Mg3CdZn4O8 (space group #5)
functional: r²SCAN
lattice constant a: 7.795 Å
lattice constant b: 7.966 Å
lattice constant c: 6.609 Å
β of the conventional cell: 90.01 °

RbKSb2S4 (space group #5)
functional: HSE06
lattice constant a: 8.978 Å
lattice constant b: 9.748 Å
lattice constant c: 6.895 Å
density: 3.192 g/cm³
mean distance to the nearest neighbour: 2.649 Å
β of the conventional cell: 121.2 °